Calculations on KMg2AlTe4 (No. 121) with r²SCAN+rVV10 yield a net magnetization of 0.00 μB/atom.
Calculations on (NH4)2NaVF6 (Fm-3m) with r2SCAN yield a computed energy band gap of 1.09 eV.
Calculations on Cs2Ge2O3 (No. 199) with G0W0@HSE06 yield a minimum direct G0W0 band gap (HSE06 starting point) of 3.57 eV and a minimum direct gap minus fundamental gap (G0W0 on HSE06) of 0.02 eV.
Calculations on ScCoAs (No. 62) (nonmagnetic calculation) with r2SCAN yield a mass density of 6.68 g cm⁻³, an energy of cohesion of 4.76 eV atom⁻¹ and a density of states at the Fermi energy of 0.87 per eV per atom.
Calculations on CaSiO2(OH)2 (No. 9) with r2SCAN yield an ε∞ (r2SCAN) of 2.78.
Calculations on LiBaNbO4 (No. 9) with PBE yield a V/N of 16.8 A^3/atom.
Calculations on silver(I) iodate (No. 14) with r2SCAN yield a net magnetization of 0.00 μB/atom.
Calculations on Ni2VSe4 (No. 12) with r²SCAN+rVV10 yield a mass density of 6.50 g cm⁻³, an energy above the convex hull of competing phases of 40 meV atom⁻¹, an energy of cohesion of 4.21 eV atom⁻¹ and a density of states at the Fermi energy of 0.58 per eV per atom.
Calculations on LuCoGa5 (No. 123) with PBEsol yield an enthalpy of formation of -0.49 eV atom⁻¹.
Calculations on cryolite-type Na3GdCl6 with PBE yield a mass density of 2.73 g cm⁻³, an energy above the convex hull of competing phases of 8 meV atom⁻¹ and an energy of cohesion of 3.59 eV atom⁻¹.
With HSEsol, we obtain for LuInN2 (Pmc21) a net magnetization of 0.00 μB/atom.
Calculations on lithium metaplumbate (No. 12) with PBE yield a V/N of 11.3 A^3/atom.
With HSE06, we obtain for NaFe4S4 (No. 8) a computed energy band gap of 1.16 eV.
With HSE06, we obtain for Cs2AgScF6 (No. 123) a computed energy band gap of 4.19 eV.
With r2SCAN, we obtain for Ce2GdAs2 (R-3m) an enthalpy of formation of -1.25 eV atom⁻¹.
With r2SCAN, we obtain for Ag2TiBr6 (No. 148) an ε∞ (r2SCAN) of 6.11.